Computed values

ordered Ga<sub>0.25</sub>Al<sub>0.75</sub>P [P-43m, no. 215], Ca substitutional on Al (Ca<sub>Al</sub>), chemically ordered alloy by DD-RSH-CAM (remark: a lower state may be missing; a further charge may be stable; this method missed its lab check) -> lowest stable charge -1 e